Calculated properties

Task: estimate the DFT-r2SCAN result for a Si vacancy with 3 added H near the amorphous SiO₂/amorphous InGaZnO₄ interface (1.8 Å into the amorphous SiO2 from interface 1) (remark: one site in one model; includes a wider rearrangement of the stack; an unsure charge correction; not checked against measurements).
Answer: binding energy (positive if bound) relative to 3 free H atoms (charge -1 before and after) 13.88 eV, binding energy (positive if bound) relative to 3 free H atoms (Fermi level at mid-gap of amorphous InGaZnO4) 13.35 eV and binding energy (positive if bound) relative to 3 free H atoms (Fermi level at the CBM of amorphous InGaZnO4) 13.01 eV

Task: estimate the DFT-HSE06 result for a Ga vacancy with added 3 H near the interface of pseudomorphic Al0.25Ga0.75N on GaN(0001) (4.2 Å into the Al0.25Ga0.75N from interface 1, the Ga face, (0001), of GaN against Al0.25Ga0.75N) (remark: one site in one model; a broken-symmetry spin state; not checked against measurements).
Answer: binding energy (positive if bound) relative to 3 free H atoms (charge +1 before and after) 13.99 eV